[PW91] NiPd2PtSi4 (space group P4mm, tetragonal), (001)-plane biaxial strain: -3.6%: theoretical band gap Eg = 0.00 eV
[PBE] Ga2BAs3 (space group Imm2, orthorhombic): atomic volume = 20.1 Å3/atom
[MACE-MPA-0+D3(BJ) (machine-learned potential)] SnAl2SrO6 (space group R32, rhombohedral): atomic volume = 10.6 Å3/atom
[LDA] In2NP (space group R-3m): atomic volume = 16.1 Å3/atom